We ran Boltzmann equation in r2SCAN+rVV10 on monoclinic GaHo3Te2 (space group C2/m) (temperature: 300) (remark: without scattering by electrons; metallic, and in good metals electrons carry most of the heat; the lattice part leaves out scattering by electrons, so may be too high) and found that its direction-averaged lattice contribution to the thermal conductivity at 300 K from Boltzmann transport theory at the r2SCAN level is 9.45 W/m-K, its smallest principal value of the lattice thermal conductivity tensor at 300 K from r²SCAN with van der Waals interactions is 8.78 W/m-K and its lattice thermal conductivity anisotropy κ_max/κ_min at 300 K (dispersion-corrected r2SCAN) is 1.17.

We ran r2SCAN+U on rhombohedral Ni3O6Se (space group R3) and found that its maximum local moment m_max is 1.68 Bohr magnetons, its μ_0M_s is 0.00 T and its magnetic energy difference ΔE = E_other − E_FM (lowest-energy other order) is -14 meV per magnetic atom.

We ran r²SCAN on Gd2SiO5 (space group C2/c) and found that its V/N is 14 Å3/atom.

We ran r²SCAN on orthorhombic AuDyIn2 (space group Cmcm) and found that its mass density is 10.76 g/cc, its energy relative to the most stable decomposition products is 54 meV atom⁻¹ and its electronic density of states at the Fermi level N(E_F) is 0.40 per eV per atom.

We ran r²SCAN on tetragonal Bi2NiTi4 (space group I4/mcm) and found that its V/N is 19 Å3/atom.

When AuInSe2 (space group I-42m) (gap: G0W0, wavelength: 248, thickness: 500) is calculated with r²SCAN, the computed E_P at the smallest direct gap is 2.47 eV.

We ran r2SCAN+rVV10 on cubic Co7Ge6Sc4 (space group Im-3m) and found that its mass density is 7.25 g/cc, its energy relative to the most stable decomposition products is -31 meV atom⁻¹, its cohesive energy E_c is 5.04 eV/atom and its electronic density of states at the Fermi level N(E_F) is 0.29 per eV per atom.

When monoclinic AsGeMo (space group C2/m) is calculated with r²SCAN, the shear modulus μ is 103 GPa.

When monoclinic AgGaTe3Zn (space group Cm) is calculated with perturbation theory (r2SCAN), the optical dielectric constant (AMSET input) is 9.5.

We ran Meep, on r2SCAN with the gap of HSE06 on orthorhombic BaSe4Tb2 (space group Pnma) and found that its wire-grid polarizer extinction ratio at 365 nm is 5.0 dB and its wire-grid polarizer transmittance at 365 nm is 89 %.

When cubic Cu3N is calculated with r²SCAN, the λ (r2SCAN, 0.05 holes/atom) is 0.202, the r2SCAN ω_ln for hole doping of 0.05 per atom is 13.6 meV, the superconducting critical temperature T_c at a hole doping of 0.05 per atom (anisotropic theory, r2SCAN) is 0.0 K and the r2SCAN T_c for p-type doping of 0.05 holes per atom is 0.0 K.

We ran r²SCAN on monoclinic AgKTe3Zr (space group P2_1/m) and found that its magnetization M is 0.0 Bohr magnetons per atom.

When monoclinic As2Mo2O12Sr (space group P2_1/c) is calculated with r²SCAN, the V/N is 14 Å3/atom.

When rhombohedral In3Se4 (space group R-3m) is calculated with optB86b-vdW, the mass density is 6.16 g/cc, the energy relative to the most stable decomposition products is -14 meV atom⁻¹ and the electronic density of states at the Fermi level N(E_F) is 0.16 per eV per atom.

When the (110) facet of orthorhombic BCo2ErFe2 (space group Cmm2) is calculated with r²SCAN, the surface energy γ is 2.2 J m-2.

When cubic Cd4OS3 (space group P-43m) is calculated with r²SCAN, the shear modulus μ is 16 GPa and the E is 44 GPa.